Computed values

ErMnO3 [Pnma], (100) surface, 8.2 Å film
functional: PET-OMat-S (machine-learned potential)
surface energy per unit area: 1.04 J/m^2

GaZnAg [P3m1], (112̄0) slab, 8.8 Å slab
functional: PET-OMat-S (machine-learned potential)
surface energy per unit area: 0.61 J/m^2